Calculations on an Al_{Si} center (next to 4 Si) in Si4Ge3Sn (P3m1, trigonal) (25% Al) with SCAN yield a density of states within about 0.4 eV of the Fermi level of 0.234 states/eV per atom.
Calculations on intermetallic Au2Ag5PdIn2 (Pm, monoclinic) with LAK yield a density of states within about 0.4 eV of the Fermi level of 0.279 states/eV per atom.
With PBEsol, we obtain for a Zn_{Ru} center in elemental ruthenium (Ru) (Fm-3m, cubic) (1 in 27) a density of states within about 0.4 eV of the Fermi level of 1.046 states/eV per atom.
With PBE, we obtain for a Va_{Sn}^{0} center in GeSi2C2Sn (P3m1, trigonal) (24-atom cell) a density of states within about 0.4 eV of the Fermi level of 0.253 states/eV per atom.
With PBEsol, we obtain for a Va_{Zr}^{0} center in ZrHf3CN3 (Pmm2, orthorhombic) (32-atom cell) a density of states within about 0.4 eV of the Fermi level of 0.221 states/eV per atom.
With r²SCAN+D3(BJ), we obtain for tantalum tungsten sulfide (TaW3S8) (Pmm2, orthorhombic) a density of states within about 0.4 eV of the Fermi level of 0.200 states/eV per atom.
With PBEsol, we obtain for H substituting for O (next to 2 Ir and 1 Ti) in TiIrO4 (Cmmm) (1 in 16) a density of states within about 0.4 eV of the Fermi level of 0.308 states/eV per atom.
With PBE, we obtain for Pd2Ni2Ir4Ge3Si5 (Pm, monoclinic) a density of states within about 0.4 eV of the Fermi level of 0.310 states/eV per atom.
Calculations on a Va_{Ge}^{0} center (site 2 of 2) in G-phase Ni16Ti6Ge7 (29-atom cell) with PBE yield a density of states within about 0.4 eV of the Fermi level of 0.748 states/eV per atom.
With PBE, we obtain for HfTiVN3 (P3m1) a density of states within about 0.4 eV of the Fermi level of 0.526 states/eV per atom.
With r2SCAN, we obtain for a Ge_{Ta}^{0} center (10-fold site) in Ta3Ge2Si4 (C2, monoclinic) (27-atom cell) a density of states within about 0.4 eV of the Fermi level of 0.306 states/eV per atom.
Calculations on ZrTi3Si4 (Pmmm) with PBEsol yield a density of states within about 0.4 eV of the Fermi level of 0.583 states/eV per atom.
With LDA, we obtain for ZrSnS2Se2 (P2/m) (under +3% of biaxial strain in the (100) plane (on the ordered crystal's own axes)) a density of states within about 0.4 eV of the Fermi level of 0.281 states/eV per atom.
With PBE, we obtain for Zr3HfC2N2 (C2, monoclinic) a density of states within about 0.4 eV of the Fermi level of 0.241 states/eV per atom and an energy of mixing from HfZr3N4 and HfZr3C4 in the I4/mmm structure of -57.57 meV/atom.
Calculations on sodium hexafluorocobaltate (Na3CoF6) (Fm-3m, cubic) with PBEsol (remark: doubtful) yield a density of states within about 0.4 eV of the Fermi level of 0.438 states/eV per atom and a spin polarisation near the Fermi level of -77.66 %.
Calculations on a S_{O} center (site 4 of 4) in LaBCO (Ba2LaCu3O7) (Pmmm, orthorhombic) (1 in 14) with PBE+rVV10L (remark: doubtful) yield a density of states within about 0.4 eV of the Fermi level of 0.393 states/eV per atom.
With PBEsol, we obtain for a Va_{Cu}^{0} center in intermetallic Cu3Sn (P63/mmc, hexagonal) (24-atom cell) a density of states within about 0.4 eV of the Fermi level of 0.287 states/eV per atom.
With PBE, we obtain for a Va_{Pb}^{0} center in intermetallic PdPb2 (I4/mcm, tetragonal) (24-atom cell) a density of states within about 0.4 eV of the Fermi level of 0.475 states/eV per atom.
With r2SCAN, we obtain for a Va_{C}^{0} center (site 4 of 6) in NbSiC2 (P3m1, trigonal) (48-atom cell) a density of states within about 0.4 eV of the Fermi level of 0.322 states/eV per atom.
With PBE, we obtain for a Va_{Ir}^{0} center in iridium (Ir) (27-atom cell) a density of states within about 0.4 eV of the Fermi level of 1.058 states/eV per atom.
Calculations on SnSi5C4Ge2 (P3m1, trigonal) with r2SCAN yield a density of states within about 0.4 eV of the Fermi level of 0.165 states/eV per atom.
With PBE, we obtain for sodium tantalum bismuth oxide (Na2TaBiO6) (P4/mmm, tetragonal) (remark: doubtful) a density of states within about 0.4 eV of the Fermi level of 0.119 states/eV per atom.
With PBEsol, we obtain for W substituting for Mo in MoB (C2/c) (1 in 14) a density of states within about 0.4 eV of the Fermi level of 0.429 states/eV per atom.
Calculations on a Va_{Al}^{0} center in titanium monoaluminide (TiAl) (P-6m2, hexagonal) (36-atom cell) with PBE yield a density of states within about 0.4 eV of the Fermi level of 1.129 states/eV per atom.